Simulation summary

O vacancy with added SH near the a-SiO2/a-InGaZnO4 interface, at a depth of 1.3 Å in amorphous InGaZnO4 from interface 1
functional: r2SCAN
remark: one site in one model; a metastable level in HSE06; the glass itself may hold the carrier; the passivant doesn't stay bonded at the defect; includes a wider rearrangement of the stack; an unsure charge correction; the same calculation in HSE06 missed its lab check
transition level above valence band of amorphous InGaZnO4 (+4/+3): 0.00 eV